Computed values

| Crystal | Symmetry | Functional | Bulk modulus [GPa] |
|---|---|---|---|
| IrPtTe6 | R-3 | PET-OMat-S (machine-learned potential) | 68 |
| Nb5Rh | P2/m | MACE-MPA-0 (machine-learned potential) | 213 |
| TaNiPdAu | F222, orthorhombic | HSE12s | 224 |
| HfZr2S3Se3 | Cm, monoclinic | PET-OMat-S+D3(BJ) (machine-learned potential) | 41 |
| Nb2Ta3Al | R-3m | PET-MAD-S 1.6 (machine-learned potential) | 161 |
| Ba3YHf2O9 | P-3m1 | HSE12s | 149 |
| Al4SeS5 | Cm | HSE06+D3(BJ) | 51 |
| ScPt5 | P6/mmm, hexagonal | MACE-MPA-0 (machine-learned potential) | 190 |